(cyclopentadienyl)trimethoxohafnium adsorbed on a full inhibitor layer of bis(dimethylamino)dimethylsilane (bound by SiMe2(NMe2)2 + H* → SiC4H12N* + C2H7N; 2.1 per nm²) on a-SiO2 (4.1 OH/nm²) (in-plane cell area 1.45 nm²) was studied in transition-state theory on rev-vdW-DF2//r²SCAN+rVV10 (remark: not checked against measurements; one patch of a glass that a learned potential made; the slab has a lower form; with estimated vibrations), where its decadic logarithm of the molecular desorption rate constant in s⁻¹ at 150 °C equals 12.4.